First-principles data

According to PBEsol+D3(BJ), B3 beryllium telluride (remark: doubtful: it includes the strain energy of another functional's geometry) has a relative energy vs. the wurtzite polymorph of -6.16 meV/atom.

At the DFT (r2SCAN) level, NaCl-type beryllium monosulfide shows a relative energy vs. the wurtzite polymorph of 610.7 meV/atom.

At the revPBE0 level, rock-salt gallium mononitride (remark: doubtful: it includes the strain energy of another functional's geometry) shows a relative energy vs. the wurtzite polymorph of 500.1 meV/atom.

According to RPA@r2SCAN, wurtzite cadmium monoxide in P63mc, no. 186 (started as Cmc21) has a relative energy vs. the wurtzite polymorph of -0.070 meV/atom.